Calculated properties

scandium silicide (Sc5Si3) [P6_3/mcm], Sn at the Sc position (15-fold site), 1 in 20 by DFT-r2SCAN => density of states within about 0.4 eV of the Fermi level 0.581 states/eV per atom
Ru-Pt compound Ru3Pt2 [I4/mmm], neutral Ru on the Pt site, 25-atom cell by SCAN => density of states within about 0.4 eV of the Fermi level 0.952 states/eV per atom
Ti2GaN MAX phase, Cd at the Ga position, 1 in 8 by GAM => density of states within about 0.4 eV of the Fermi level 0.461 states/eV per atom
La-Sc-Ti-Ir compound LaScTiIr2 [I-4m2] by DFT-r2SCAN => density of states within about 0.4 eV of the Fermi level 0.869 states/eV per atom